[r2SCAN+rVV10] KSr₂GdTe₄ in I4/mmm, tetragonal: average volume per atom = 36 Å3/atom
[r2SCAN+rVV10] FeTaSe3 in P21/m: magnetic moment per atom = 0.0 Bohr magnetons per atom
[GGA-PBE] KCuCoSe₂ in Cccm, orthorhombic: highest magnetic moment on any atom = 1.99 μ_B, μ0M = 0.00 T, magnitude of the spin polarisation of the Fermi-level density of states = 0.0 %, energy change from FM to the most stable non-FM ordering = -24 meV per magnetic atom
[r²SCAN] Sc₃Tl₂ in Immm, orthorhombic: average volume per atom = 23 Å3/atom